First-principles data

r2SCAN+rVV10 gives the hexagonal MoS2(0001)/Sr3Ti2O7(001) interface, fit 2 a separation work of 0.456 J m-2, a minimum interfacial distance of 3.19 Å and an interfacial dipole energy of 0.660 eV.
r2SCAN+rVV10 gives F-43m ZnSe(110) on Fm-3m MgO(100) a separation work of 0.291 J m-2, a minimum interfacial distance of 2.91 Å and an interfacial dipole energy of 0.367 eV.